Simulation summary

monoclinic zirconium oxide (P21/c, No. 14), Zr-site Ga (Ga_Zr), charge +1, spin 1, about C1 symmetry, nucleus: Zr with 7 O at 2.06 to 2.27 Å, 3.72 Å from the atom with the most spin | r²SCAN on HSE06 geometries (remark: a lower, rearranged state exists; the isotropic part lacks core polarization; in a test radical the isotropic part was over 25% off the all-electron value) | b(⁹¹Zr) (axial hf coupling, A∥ = a + 2b) -0.31 MHz